Bi3SbSeTe5 (Pm), freestanding sheet, 1L nanosheet / r2SCAN+D4 (remark: doubtful) / ionization energy: 5.47 eV